Simulation summary

SrNaN (Cmcm, no. 63); PET-MAD-S 1.6 (machine-learned potential); lowest zone-center optical phonon frequency (negative if imaginary): -117.5 cm⁻¹
Hf2CSe (R3m, no. 160); MACE-MPA-0 (machine-learned potential); Voigt–Reuss–Hill shear modulus: 98.73 GPa; aggregate Young's modulus Y (VRH): 248.1 GPa; second-order elastic constant C11: 312.8 GPa; second-order elastic constant C12: 108.7 GPa; second-order elastic constant C13: 102.1 GPa; second-order elastic constant C33: 277.5 GPa
MgAl2Se4 (Fd-3m, no. 227); DFT (r2SCAN); cell volume per atom: 22.2 Å³ per atom
CaPtAuIn (R3m); SevenNet-l3i5 (machine-learned potential); bulk modulus: 67 GPa